Simulation summary

LiSnS₂ in R-3m, rhombohedral / r2SCAN meta-GGA / interband contribution to ε2 at 3 eV 4.2 / interband contribution to ε2 at 5 eV 12